## cristobalite-like GeSe2 in #122, Au at the Ge position (AuGe)
DD-RSH-CAM results
lower limit of the stable charge states: -3 e

## cubic Al8SbAs7 in #216, P interstitial (P_i), an ordered alloy
r2SCAN with HSE06 band edges results
remark: a lower state may be missing; a further charge may be stable
lower limit of the stable charge states: -1 e

## cubic InAl3As4 in #215, C interstitial (C_i), an ordered alloy
r2SCAN with HSE06 band edges results
remark: a charge may not be stable; a lower state may be missing
lower limit of the stable charge states: -2 e

## cubic MgZn7Se8 in #216, Si at the Se position (SiSe), an ordered alloy, on the 16e site with 4 Zn neighbours at a mean 2.47 Å
r2SCAN with HSE06 band edges results
remark: a further charge may be stable
lower limit of the stable charge states: -2 e

## cubic Ga3AlP4 in #215, C interstitial (C_i), an ordered alloy
DFT-HSE06 results
remark: a lower state may be missing; this method missed its lab check
lower limit of the stable charge states: -1 e

## ScAl7N8 in Cm, Bi on Sc's site, an ordered alloy
r2SCAN with HSE06 band edges results
remark: a charge may not be stable
lower limit of the stable charge states: -2 e

## alpha-GeSe in #62, Au at the Ge position (AuGe)
r2SCAN+rVV10 with HSE06 band edges results
remark: a charge may not be stable; a further charge may be stable; this method missed its lab check
lower limit of the stable charge states: -3 e

## cubic ZnSe, Ir at the Zn position (IrZn)
DFT-HSE06 results
lower limit of the stable charge states: -1 e

## Mg3CdTe4 in P-43m, Rh on Mg's site, an ordered alloy
r2SCAN+rVV10 with HSE06 band edges results
lower limit of the stable charge states: -1 e

## Ge4SeS3 in P-1, interstitial Mg, an ordered alloy
DFT-HSE06 results
remark: a further charge may be stable; a lower state may be missing; the guest may have taken a host atom's site; this method missed its lab check
lower limit of the stable charge states: 0.00 e

## zircon-type HfSiO4, Fe at the Si position (FeSi)
DD-RSH-CAM results
remark: a charge may not be stable; a further charge may be stable; the carriers may be the host's own; this method missed its lab check
lower limit of the stable charge states: -4 e

## zircon-type ZrSiO4, F interstitial (F_i)
r2SCAN with HSE06 band edges results
remark: a lower state may be missing; a further charge may be stable
lower limit of the stable charge states: -1 e

## Si2CN4 in Aea2, Ru on Si's site
DFT-HSE06 results
remark: the carriers may be the host's own; a charge may not be stable; a further charge may be stable
lower limit of the stable charge states: -3 e

## 2H-MoTe2 in #194, Ni at the Mo position (NiMo)
r2SCAN+rVV10 with HSE06 band edges results
remark: a further charge may be stable; this method missed its lab check
lower limit of the stable charge states: -1 e

## MgZn3Se4 in P-43m, Sb on Se's site, an ordered alloy
r2SCAN with HSE06 band edges results
remark: a further charge may be stable; this method missed its lab check
lower limit of the stable charge states: -1 e

## zinc-blende BP in F-43m, Au on B's site
r2SCAN with HSE06 band edges results
lower limit of the stable charge states: -1 e

## BiSbTe3 in P2/m, Ga on Bi's site, an ordered alloy
DFT-HSE06 results
remark: a further charge may be stable; a charge may not be stable; a lower state may be missing; this method missed its lab check
lower limit of the stable charge states: -2 e

## CaF2 in Fm-3m, Re on Ca's site
DFT-HSE06 results
remark: a charge may not be stable; a further charge may be stable
lower limit of the stable charge states: -4 e

## Ta3N5 in Cmcm, K on Ta's site, on the 8f site with 6 N neighbours at a mean 2.09 Å
DFT-HSE06 results
remark: a lower state may be missing; a further charge may be stable
lower limit of the stable charge states: -4 e

## monoclinic HfO2, B interstitial (B_i)
DFT-HSE06 results
remark: a lower state may be missing; a further charge may be stable; this method missed its lab check
lower limit of the stable charge states: -3 e

## quartz (SiO2) in #154, Sc at the Si position (ScSi)
DFT-HSE06 results
remark: not checked against measurements
lower limit of the stable charge states: -1 e

## rhombohedral YOF, Ir at the Y position (IrY)
DD-RSH-CAM results
remark: a further charge may be stable
lower limit of the stable charge states: -2 e

## Al7BN8 in Cm, W on B's site, an ordered alloy
DD-RSH-CAM results
remark: the carriers may be the host's own; a charge may not be stable
lower limit of the stable charge states: -3 e

## ferroelectric LiNbO3 in R3c, Ni on Nb's site
DD-RSH-CAM results
remark: a further charge may be stable; a charge may not be stable; this method missed its lab check
lower limit of the stable charge states: -5 e

## orthorhombic Sb2Se3 in Pnma, interstitial Ti
r2SCAN+rVV10 with HSE06 band edges results
remark: a lower state may be missing; a charge may not be stable
lower limit of the stable charge states: -2 e

## zinc-blende CdTe in F-43m, Sb on Cd's site
DFT-HSE06 results
remark: a further charge may be stable
lower limit of the stable charge states: 0.00 e

## tetragonal Al2SbAs in #115, Cr interstitial (Cr_i), an ordered alloy
DD-RSH-CAM results
remark: a lower state may be missing; a further charge may be stable; this method missed its lab check
lower limit of the stable charge states: 0.00 e

## macedonite (PbTiO3), Pd interstitial (Pd_i)
DFT-HSE06 results
remark: a lower state may be missing; a further charge may be stable; this method missed its lab check
lower limit of the stable charge states: 0.00 e

## cubic Zn4SeS3 in #215, Cl interstitial (Cl_i), an ordered alloy
DFT-HSE06 results
remark: a lower state may be missing; a further charge may be stable; this method missed its lab check
lower limit of the stable charge states: -1 e

## cubic InAl3P4 in #215, Ru at the In position (RuIn), an ordered alloy
DFT-HSE06 results
remark: a charge may not be stable
lower limit of the stable charge states: -2 e

## tetragonal ZrO2 in #137, Fe at the Zr position (FeZr)
r2SCAN with HSE06 band edges results
remark: a further charge may be stable; a charge may not be stable; this method missed its lab check
lower limit of the stable charge states: -4 e

## tetragonal InAlP2 in #115, Rh at the In position (RhIn)
r2SCAN with HSE06 band edges results
lower limit of the stable charge states: -2 e